r2SCAN+rVV10 run on one Cl atom on free-standing graphene with a six-atom hole (one ring) whose 6 rim atoms each carry one H finished: zero-point correction to the barrier to pass through the sheet from where it lands = 0.01 eV
r2SCAN + Landauer transport run on O atom occupying a grain-boundary interstice in hcp Ru, asymmetric 77° boundary, (9 -5 -4 -3)/(-3 8 -5 -7), site ranked 2 of 116 from the most stable by a learned potential, 1.09 solute atoms per nm² (remark: this method missed its lab check on pure metals' clean boundaries) finished: increase in resistance-area product over the clean boundary = 0.053 fΩ m², specific resistance = 0.757 fΩ m², mean electron reflectivity seen from the (9 -5 -4 -3) grain = 52.9 %, mean electron reflectivity seen from the (-3 8 -5 -7) grain = 56.4 %, ballistic Landauer conductance per unit area = 0.7222 ×10¹⁵ S/m²
r2SCAN meta-GGA run on O_i defect in amorphous Ga-Zn oxide, cation ratio Ga:Zn = 1:1, charge 0, as a peroxide ion, with O bonded to Zn at 2.10 Å, Ga at 2.25 Å, Ga at 2.27 Å, Zn at 2.34 Å, and O bonded to Zn at 1.98 Å, Zn at 2.06 Å, Zn at 2.06 Å (remark: a learned potential made the glass) finished: internuclear separation of the bonded O–O pair = 1.497 Å, highest harmonic vibrational frequency of the defect atoms (host fixed) = 806 cm^-1, average Bader charge of those O atoms = -0.73 e
r2SCAN+rVV10 run on t-ZrO2:Er (P42/nmc) with 6.25% Er on the cation sublattice and 1.56% charge-compensating V_O on the O sublattice, clamped to the polar phase's (111) plane at -2% biaxial strain, in its own lowest orientation, one quasi-random Zr30Er2O63 cell (remark: this method missed its lab check) finished: tr(ε^S)/3 (static, relative) = 36.1, out-of-plane static permittivity at fixed strain, fourfold axis about 55° from the film normal = 43.3, smallest eigenvalue of the static ε_r tensor at zero strain change = 20.3, intermediate principal component of the static permittivity tensor (clamped) = 35.4, maximum principal static dielectric constant, strain-clamped = 52.5